| Formula | System | Functional | Remark | Log10 of the forward rate constant in s⁻¹ (200 °C) | Log10 of the forward rate constant in s⁻¹ (300 °C) | Log10 of the forward rate constant in s⁻¹ (400 °C) | Log10 of the backward rate constant in s⁻¹ (300 °C, per site at unit coverages) |
|---|---|---|---|---|---|---|---|
| Ir(chd)(ads) → Ir(cyclo[CH2CHCHCHCHCH])(ads) + H(ads) on Ir(100) | chd: 1,3-cyclohexadiene | harmonic transition-state theory on optB88-vdW//rev-vdW-DF2 | the same calculation in rev-vdW-DF2 missed its lab check on barriers | 7.4 | 8.1 | 8.7 | 4.4 |